DFT-r2SCAN gives ReRh (space group Pnma) a root-mean-square Fermi velocity of 4.95 10⁵ m/s, a plasma frequency along a of 5.52 eV, a plasma frequency along b of 5.23 eV and a plasma frequency along c of 4.80 eV.

DFT-r2SCAN predicts that WIr2 (space group No. 62) has a root-mean-square Fermi velocity of 4.32 10⁵ m/s, a plasma frequency along a of 3.27 eV, a plasma frequency along b of 2.60 eV and a plasma frequency along c of 2.64 eV.